Within PET-OMat-S (machine-learned potential), tetragonal VCr2Mn3 (P4/mmm) is found to have a lowest optical phonon at the zone centre (negative if imaginary) of 80.65 cm⁻¹.
An O atom occupying a S lattice site (site 2 of 6) in monoclinic ScAs3S6 (P2_1/m) (1/24 substitution) was studied in HSE06+D3(BJ), where its calculated widest gap near the Fermi level equals 1.337 eV and its calculated gap between filled and empty levels equals 1.337 eV.
HfZr3Ti2N4 (Cm) was studied in r2SCAN-L, where its density of states within about 0.4 eV of the Fermi level equals 0.438 states/eV per atom.
A Cl atom occupying an O lattice site (6-fold site) in tetragonal K3NO3 (I4cm) (1/12 substitution) was studied in r2SCAN+D4, where its net spin moment of the cell equals 1 μB and its largest spin moment on one atom equals 0.194 μB.
Within optB86b-vdW, a neutral Se vacancy (site 2 of 3) in Sb6SSe3Te5 (P1) (30-atom cell, from the pure elements) (remark: doubtful: it includes the strain energy of another functional's geometry) is found to have a formation energy of 1.4 eV.
Neutral interstitial Rh in cubic Lu4Rh7Ge6 (Im-3m) (vs. pure elements, 34 atoms/cell) was studied in HSE (remark: doubtful: it includes the strain energy of another functional's geometry), where its formation energy equals 2.4 eV.
The (10-10) facet of hexagonal NbPdSi (P-62m) (t_film = 14.8 Å) was studied in r2SCAN+rVV10, where its density of states within about 0.2 eV of the Fermi level equals 0.639 states/eV per atom.
Within HSE, the neutral Pd vacancy in cubic IrPdSi (F-43m) (cell size N_atoms = 48) is found to have a density of states within about 0.4 eV of the Fermi level of 0.317 states/eV per atom.
Within PET-OMat-S (machine-learned potential), monoclinic Pd2Pt3Te (C2/m) is found to have a formation energy of -0.1 eV per atom.
The (0 1 0) facet of orthorhombic HfNb3CN2 (Imm2) (t_film = 11.1 Å) was studied in LDA, where its density of states within about 0.2 eV of the Fermi level equals 0.482 states/eV per atom.
Within HSE, a (110) surface slab of Sr2MgZn (slab thickness of about 14 Å, indexed in the ordered cell, Zn atoms nearest the surface replaced with Hg) is found to have a density of states within about 0.2 eV of the Fermi level of 0.721 states/eV per atom.
Y3GeTe2 (P-3m1) was studied in r²SCAN, where its density of states within about 0.4 eV of the Fermi level equals 0.322 states/eV per atom.
An In atom occupying a Zr lattice site (6-fold site) in orthorhombic Zr3Ge2SiN8 (Imm2) (1/6 substitution) was studied in HSE03 (remark: doubtful), where its calculated widest gap near the Fermi level equals 1.336 eV, its net spin moment of the cell equals 0.500 μB and its largest spin moment on one atom equals 0.119 μB.
An Al atom occupying a C lattice site in orthorhombic CuC2N3 (Cmcm) (1/12 substitution) was studied in rVV10, where its calculated widest gap near the Fermi level equals 1.488 eV and its calculated gap between filled and empty levels equals 0.037 eV.
Within r²SCAN, the (1 0 0) facet of orthorhombic SrAgZn2In (Imm2) (t_film = 8.7 Å) is found to have a work function of 3.4 eV.
Within HSE, a Sb atom occupying a Sn lattice site (site 2 of 2) in a sheet of HfSn2PtSe8 (1/6 substitution) is found to have a calculated widest gap near the Fermi level of 0.751 eV and a calculated gap between filled and empty levels of 0.000 eV.